{"compound": "CH2CHCHCH2-precovered Mo(110) (1.8 CH2CHCHCH2 per nm²) with adsorbed HCOOH", "system": "slab cell with a surface area of 1.12 nm²", "method": "rev-vdW-DF2", "remark": "the layer has a lower arrangement that the search missed", "d_min(O–Mo), adsorbate O to surface Mo [Å]": 2.18, "d_min(C–Mo), adsorbate C to surface Mo [Å]": 2.21, "d_max(O-C) within the adsorbate [Å]": 1.49, "C-H bond length of the adsorbed species [Å]": 1.11, "O-H bond length of the adsorbed species [Å]": 0.98}